Calculated properties

[PBEsol on r2SCAN geometries] tetragonal CNTi2 (space group I41/amd), Sc diffusing by the vacancy mechanism, ordered alloy, substitutional on the Ti site, paired with a Ti vacancy (remark: not checked against measurements): solute-vacancy binding energy (positive if they attract) = 0.00 eV
[PBEsol on r2SCAN geometries] hexagonal molybdenum phosphide (MoP) (space group P-6m2), Ni diffusing by the vacancy mechanism, substitutional on the Mo site, paired with V_Mo (remark: not checked against measurements): solute-vacancy binding energy (positive if they attract) = 0.10 eV
[RPBE on r2SCAN geometries] tetragonal iridium oxide (IrO2) (space group P42/mnm), Li diffusing by the vacancy mechanism, substitutional on the Ir site, paired with V_Ir (remark: not checked against measurements; a structure wasn't relaxed in its final electronic state): solute-vacancy binding energy (positive if they attract) = 0.03 eV
[r²SCAN] cubic ruthenium monosilicide (RuSi) (space group Pm-3m), Re diffusing by the vacancy mechanism, substitutional on the Ru site, paired with V_Ru (remark: not checked against measurements): solute-vacancy binding energy (positive if they attract) = -0.13 eV
[r²SCAN] TiTaN2 (space group I41/amd), Pd migration by the vacancy mechanism, an ordered alloy, on N's site, paired with a vacancy of N (remark: not checked against measurements): solute-vacancy binding energy (positive if they attract) = 0.17 eV
[r²SCAN] tetragonal AlN2Ti (space group I41/amd), Ir diffusing by the vacancy mechanism, ordered alloy, substitutional on the N site, paired with a N vacancy (remark: not checked against measurements): solute-vacancy binding energy (positive if they attract) = 1.39 eV
[RPBE on r2SCAN geometries] orthorhombic zirconium disilicide (ZrSi2) (space group Cmcm), vanadium diffusing by the vacancy mechanism, replacing Zr, paired with a vacancy on the Zr sublattice, axis lengths c < a < b (remark: not checked against measurements): solute-vacancy binding energy (positive if they attract) = 0.32 eV
[RPBE on r2SCAN geometries] hexagonal niobium disilicide (NbSi2) (space group P6222), Mo diffusing by the vacancy mechanism, substitutional on the Nb site, paired with V_Nb (remark: not checked against measurements): solute-vacancy binding energy (positive if they attract) = 0.18 eV
[optB86b-vdW on r2SCAN geometries] hexagonal molybdenum monocarbide (MoC) (space group P-6m2), Pd diffusing by the vacancy mechanism, substitutional on the C site, paired with V_C (remark: not checked against measurements; the host rearranges differently round the pair and the lone vacancy): solute-vacancy binding energy (positive if they attract) = 0.74 eV
[PBEsol on r2SCAN geometries] hexagonal vanadium aluminum carbide (V2AlC) (space group P63/mmc), Sn diffusing by the vacancy mechanism, substitutional on the Al site, paired with V_Al (remark: not checked against measurements): solute-vacancy binding energy (positive if they attract) = 0.34 eV
[RPBE on r2SCAN geometries] cubic rhodium aluminide (RhAl) (space group Pm-3m), Ru diffusing by the vacancy mechanism, substitutional on the Rh site, paired with V_Rh (remark: not checked against measurements): solute-vacancy binding energy (positive if they attract) = -0.06 eV
[r²SCAN] cubic RuTi (space group Pm-3m), Mn diffusing by the vacancy mechanism, substitutional on the Ru site, paired with V_Ru (remark: not checked against measurements): solute-vacancy binding energy (positive if they attract) = -0.06 eV